First-principles data

- MgCo6P4 in P-6m2: DFT-HSE06 mean density of states in a window of roughly ±0.4 eV centred on E_F 0.318 states/eV per atom
- Mg3Pd6Ag2Au in C2/m, +0.8% equibiaxial strain in (001): DFT-HSE06 mean density of states in a window of roughly ±0.4 eV centred on E_F 0.213 states/eV per atom, strain-induced change in total energy 1.458 meV/atom, average of the two in-plane principal stresses (tension taken as positive) 1.799 GPa
- MnNi2SnN in P4/mmm: PBEsol+SOC mean density of states in a window of roughly ±0.4 eV centred on E_F 0.573 states/eV per atom, largest single-site spin moment (m_max) 2.484 Bohr magnetons, highest atom-resolved orbital moment m_L in absolute value 0.020 Bohr magnetons
- Sn3WSSe7 in Pm: rVV10 mean density of states in a window of roughly ±0.4 eV centred on E_F 0.365 states/eV per atom